Within r2SCAN+U, with HSE06's ε∞, Cu$_2$Be$_4$SiO$_8$ (space group P4$_2$/mcm) is found to have a highest vibration at Γ, with the longitudinal shift of 1101 cm⁻¹ and a width of negative permittivity between 770 and 1250 cm⁻¹ of 64 cm⁻¹.
Within r2SCAN+U, with HSE06's ε∞, Nb$_6$V$_3$O$_{11}$ (space group P$\bar{3}$m1) is found to have a highest vibration at Γ, with the longitudinal shift of 665 cm⁻¹.
Within r2SCAN+U, with HSE06's ε∞, CuBe$_4$O$_5$ (space group C2) is found to have a highest vibration at Γ, with the longitudinal shift of 1012 cm⁻¹ and a width of negative permittivity between 770 and 1250 cm⁻¹ of 173 cm⁻¹.
Within r2SCAN+rVV10, with PBEsol+U's ε∞, Ba2FeSbS5 (space group Pnma) is found to have a highest vibration at Γ, with the longitudinal shift of 402 cm⁻¹ and a largest principal refractive index of 2.72.
Ba$_4$NiO$_5$ (space group P4/nmm) was studied in r2SCAN, with HSE06's ε∞, where its highest vibration at Γ, with the longitudinal shift equals 512 cm⁻¹ and its width of negative permittivity between 30 and 330 cm⁻¹ equals 148 cm⁻¹.
Within r2SCAN, with HSE06's ε∞, Gd2CuTiO6 (space group P21/m) is found to have a highest vibration at Γ, with the longitudinal shift of 735 cm⁻¹ and a largest principal refractive index of 2.23.
Within r2SCAN+U, with HSE06's ε∞, FeAl(BO$_3$)$_2$ (space group R$\bar{3}$) is found to have a highest vibration at Γ, with the longitudinal shift of 1418 cm⁻¹.
Bi$_2$VTe$_4$ (space group R$\bar{3}$m) was studied in r2SCAN+rVV10, with PBEsol+U's ε∞, where its highest vibration at Γ, with the longitudinal shift equals 188 cm⁻¹ and its largest principal refractive index equals 4.86.
CsCr$_3$O$_8$ (space group Pnma) was studied in r2SCAN+U, with HSE06's ε∞, where its highest vibration at Γ, with the longitudinal shift equals 1051 cm⁻¹ and its static birefringence equals 0.59.
Sm$_6$TaO$_{12}$ (space group R$\bar{3}$) was studied in r2SCAN, with PBEsol's ε∞, where its highest vibration at Γ, with the longitudinal shift equals 743 cm⁻¹ and its largest principal refractive index equals 3.05.
MgVO$_3$ (space group Pnma) was studied in r2SCAN+U, with HSE06's ε∞, where its highest vibration at Γ, with the longitudinal shift equals 867 cm⁻¹ and its largest principal refractive index equals 2.49.
Within r2SCAN+U, with HSE06's ε∞, gadolinium orthoferrite (FeGdO3) is found to have a highest vibration at Γ, with the longitudinal shift of 651 cm⁻¹.